First-principles data

| Compound | Case | Theory | Remark | Adsorption energy before reaction (negative if bound) [eV] | Reaction energy (from the separated reactants to the separated products) [eV] | Reaction energy (from the separated reactants to the adsorbed products, before desorption) [eV] | Desorption energy of the gaseous product [eV] |
|---|---|---|---|---|---|---|---|
| H-terminated Si(111) (one H per surface Si atom) | etch step (*Si)GeHF2 + HF(g) → *SiH + GeHF3(g) (HF breaking the last Ge-Si back bond), 1.15 nm² supercell | HSE06-D3(BJ)//r²SCAN+rVV10 with a ωB97M-V cluster correction | not checked against measurements | -0.33 | -0.05 | -0.23 | 0.18 |
| α-cristobalite SiO2(101) with 4.9 × 10¹⁴ F atoms per cm² | ligand transfer F* + HCl → Cl* + HF, which hands Cl to a top Si atom (originally bonded to 3 O and 1 F), surface unit cell of 1.63 nm² | r²SCAN+rVV10 | not checked against measurements | -0.21 | 0.54 | 0.30 | 0.24 |